Calculated properties

HSE06 on r2SCAN geometries predicts that an O atom (bonded to 1 In and 2 Ga; 2.94 Å from the defect) at an O vacancy holding one H (charge +1; as H on metal; the missing O was bonded to 2 In and 2 Ga; nearest metals Ga at 1.9 Å, In at 2.3 Å, Ga at 2.5 Å, In at 2.8 Å and Ga at 3.6 Å) in amorphous In-Ga-Zn oxide (In:Ga:Zn = 2:3:1) (remark: such values missed their lab check; a learned potential made the glass) has a ¹⁷O C_Q of 6.05 MHz.
HSE06 on r2SCAN geometries gives an O atom (neighbours Ga at 1.80 Å (which has 4 O), Ga at 1.84 Å (4 O), Zn at 2.30 Å (3 O); 3.47 Å from the defect) at an O vacancy holding one H (charge -1; as H on metal; the missing O was bonded to 1 Ga and 3 Zn; nearest metals Zn at 1.7 Å, Ga at 1.7 Å, Zn at 1.8 Å, Zn at 2.1 Å and Zn at 3.7 Å) in a-GaZnO (Ga:Zn = 1:1) (remark: such values missed their lab check; a learned potential made the glass; it may ionize in a larger cell; metals trap two of the electrons) a ¹⁷O C_Q of -5.25 MHz and an asymmetry parameter η of the electric field gradient tensor of 0.78.
HSE06 on r2SCAN geometries gives an O atom (bonded to 2 Ga and 1 Zn; 2.76 Å from the defect) at an O vacancy with one H 2.8 Å away (charge -1; as H on metal; the missing O was bonded to 3 Ga; the metals nearest to the vacant site are Ga at 1.5 Å, Ga at 1.6 Å, Ga at 2.3 Å, Ga at 2.9 Å and Ga at 3.1 Å) in amorphous Ga-Zn oxide (Ga:Zn = 5:1) (remark: such values missed their lab check; a learned potential made the glass; metals trap two of the electrons) a ¹⁷O C_Q of 5.98 MHz.
r²SCAN predicts that an O atom (bonded to 4 In; to 3 In without the defect; 2.67 Å from the defect) at an O vacancy holding two H (charge 0; as two H on metals; the missing O was bonded to 2 In and 1 Ga; nearest metals Ga at 1.9 Å, In at 2.0 Å, In at 2.1 Å, In at 3.4 Å and In at 3.8 Å) in a-InGaO (In:Ga = 2:1) (remark: such values missed their lab check; a learned potential made the glass; the structure isn't a minimum in HSE06; includes a lasting rearrangement of the glass) has a ¹⁷O C_Q of 2.45 MHz and an asymmetry parameter η of the electric field gradient tensor of 0.52.
HSE06 on r2SCAN geometries predicts that an O atom (bonded to 1 In, 1 Ga and 2 Zn; 3.67 Å from the defect) at an O vacancy with one H 4.0 Å away (charge -1; as H on metal; the missing O was bonded to 2 In and 2 Zn; the metals nearest to the vacant site are Ga at 1.6 Å, In at 1.6 Å, Zn at 2.1 Å, Ga at 3.2 Å and Zn at 3.4 Å) in amorphous multicomponent oxide with In, Ga and Zn cations in a mole ratio of 3:1:1 (remark: such values missed their lab check; a learned potential made the glass; it may ionize in a larger cell; metals trap two of the electrons, and in HSE06 such forms are almost never as stable as charge +1) has a ¹⁷O C_Q of -2.65 MHz.
LAK on r2SCAN geometries gives an O atom (bonded to 4 In; 3.03 Å from the defect) at interstitial H (charge -1; as a hydroxyl; nearest metals Zn at 2.5 Å, In at 2.5 Å, Zn at 2.5 Å, In at 2.9 Å and Zn at 3.1 Å) in a-InZnO (In:Zn = 2:1) (remark: such values missed their lab check; a learned potential made the glass; it may ionize in a larger cell; metals trap two of the electrons, and in HSE06 such forms are almost never as stable as charge +1) a ¹⁷O C_Q of 1.19 MHz.
r²SCAN gives an O atom (bonded to 1 In and 2 Ga at 1.85 to 2.11 Å) in a-InGaO (In:Ga = 1:2) (no defects, quench #4) (remark: such values missed their lab check; a learned potential made the glass) a ¹⁷O C_Q of 5.38 MHz and an asymmetry parameter η of the electric field gradient tensor of 0.16.
r²SCAN predicts that an O atom (bonded to 1 In and 2 Ga; 3.74 Å from the defect) at interstitial H (charge -1; as a hydroxyl; nearest metals Ga at 2.4 Å, Ga at 2.7 Å, In at 2.7 Å, Ga at 2.8 Å and In at 3.2 Å) in a-InGaO (In:Ga = 1:5) (remark: such values missed their lab check; a learned potential made the glass; it may ionize in a larger cell; metals trap two of the electrons, and in HSE06 such forms are almost never as stable as charge +1) has a ¹⁷O C_Q of 5.94 MHz and an asymmetry parameter η of the electric field gradient tensor of 0.38.